Computed values

1. hydrogen interstitial near the interface between monoclinic ZrO2(001) and amorphous SiO2, d = 6.8 Å from interface 2 into a-SiO2, bonding: 1 O (q = +1), 1 Si (q = -1): HISS (remark: one site in one model; a metastable level in HSE06; its depth differs with its charge; the same calculation in HSE06 missed its lab check) Et − EV (+1/0, m-ZrO2) 5.54 eV